formula  case  method  remark  distance from the Ir atom to its nearest neighbour, Se (charge -2) [Å]  displacement of the Ir atom from the lattice site (charge -2) [Å]
2H-MoSe<sub>2</sub>  Ir dopant on a Mo site (Ir<sub>Mo</sub>)  HSE06 hybrid DFT  this charge state isn't settled  2.39  0.68